- MnBr$_2$, 2D sheet: PBE+U ionization potential 6.6 eV
- ordered W$_{0.5}$Mo$_{0.5}$S$_{1.5}$Te$_{0.5}$ in P3m1, #156: DFT-r2SCAN calculated electronic gap between occupied and empty levels 0.000 eV